| Formula | Space group | System | Theory | Electronic density of states near the Fermi level (within about 0.4 eV) [states/eV per atom] |
|---|---|---|---|---|
| Au3In | Pm-3m | neutral Au vacancy, 32-atom cell | DFT-PBEsol | 0.348 |
| Nb (columbium) | - | - | WC | 1.464 |
| Ta<sub>4</sub>ZnC<sub>2</sub>P | P-6m2, #187 | Ge<sub>C</sub>, 1 in every 8 substituted | TM | 0.334 |
| ZrIrP | Pnma, #62 | Te<sub>P</sub>, 1 in every 8 substituted | r²SCAN+D3(BJ)-ATM+SOC | 0.313 |
| BaCuZnAl | R3m | Si substituting for Al, 1 in 8 | DFT-HSE06 | 0.443 |
| ZnGa<sub>8</sub>Al<sub>2</sub> | Cmmm, #65 | Sn<sub>Al</sub>, 1 in every 6 substituted | DFT-r2SCAN | 0.353 |
| VW<sub>5</sub>Mo<sub>6</sub> | Immm, #71 | Nb<sub>Mo</sub> (next to 2 V and 6 W), 1 in every 12 substituted | DFT-HSE06 | 0.365 |
| Pt3Al | I4/mcm | W substituting for Pt (site 1 of 2), 1 in 24 | DFT-HSE06 | 0.362 |